Simulation summary

Calculations on CuBr3 [C2/m, No. 12] with r2SCAN+D3(BJ) yield a mean Br-site bond distance (CN = 2) of 2.498 angstrom.
With r2SCAN+rVV10, we obtain for SrPb2O2Br2 [C2/m, No. 12] a mean Br-site bond distance (CN = 2) of 3.016 angstrom.
Calculations on MgH4O2Br2 [C2/m, No. 12] with DFT (r2SCAN) yield a mean Br-site bond distance (CN = 2) of 2.360 angstrom.